Calculated properties

* amorphous InGaZnO4, Ga atom (bonded to 4 O; to 5 O without the defect; 2.88 Å from the defect) at an O vacancy (charge +2; the missing O was bonded to 1 In, 2 Ga and 1 Zn; nearest metals In at 2.3 Å, Zn at 2.3 Å, Ga at 2.4 Å, Ga at 2.7 Å and Ga at 2.9 Å): r2SCAN meta-GGA (remark: not checked against measurements; a learned potential made the glass; includes a lasting rearrangement of the glass; without the cell's charged background, about 0.2 eV higher per unit of positive charge; with the core hole its sign may differ) Ga 1s BE shift (initial state only) vs. mean Ga BE of the defect-free film 0.26 eV, initial-state Ga 1s core-level binding energy shift relative to the same atom in the defect-free structure -0.14 eV